formula & symmetry & case & theory & result \\
\hline
double perovskite Sr2CoNbO6 & Fm-3m & (311)-oriented surface, outermost layer a half layer of Nb, subsurface SrO3, from the bulk band edges & r²SCAN+U & electron affinity 3.36 eV \\
Rb3Ac2BiS6 & C2/m & Sn-on-Bi substitution & DD-RSH-CAM & transition level above valence band (+1/-1) 1.99 eV; transition level below conduction band (+1/-1) 2.35 eV \\